With ωB97M-V/C-PCM//B3LYP-D4, we obtain for the aqueous-phase reaction of GeH3-OH with F⁻ that breaks the Ge–O bond (3 further explicit waters, etchant at 1 mol/L, associative path) (remark: this method missed its lab check; rough, as its top isn't a saddle) a Gibbs energy barrier at 25 °C (largest rise from the reactants or any minimum reached first) of 87.4 kJ/mol and a log10 of the Eyring rate per bond in s⁻¹ (25 °C, 1 mol/L of etchant) of -2.5. Calculations on the B-C pair (B_Si–C_i) in Si (charge +1, C3v symmetry, atom: the defect's B, with 1 C and 1 Si as neighbours) with r2SCAN (remark: the structure may be metastable in r2SCAN) yield a single-atom (Einstein) wavenumber (stiffest axis, with all other atoms held) of 1131 cm-1, a single-atom (Einstein) wavenumber (middle axis, with all other atoms held) of 322 cm-1 and a single-atom (Einstein) wavenumber (softest axis, with all other atoms held) of 313 cm-1. With r²SCAN+rVV10, we obtain for MeSH adsorbed on α-cristobalite SiO2(101) with 2.4 OSiMe3 and 2.4 OH per nm² (coverage 0.61 per nm², intact) (remark: distant slab atoms move, so it may depend on the cell's size; one of several forms of this termination) a deformation energy of the surface of 0.16 eV, a deformation energy of the adsorbate of 0.00 eV, an interaction energy of the deformed adsorbate and surface of -0.67 eV, a nonlocal dispersion term of the adsorption energy of -0.29 eV, a zero-point energy change on adsorption of 0.05 eV and a highest harmonic wavenumber of the adsorbate of 3152 cm-1. With ωB97X-D3(BJ), we obtain for the gas-phase oxidative addition Ru(C2H5)Cp(CO) + CH3OH → RuH(C2H5)(CH3O)Cp(CO) a Hirshfeld charge on the Ru in the first reactant of 0.29 e, a O-H distance (reacting bond in the second reactant) of 0.96 Å, a O-H Mayer bond order (reacting bond in the second reactant) of 0.98 and a Hirshfeld charge on the O in the second reactant of -0.26 e.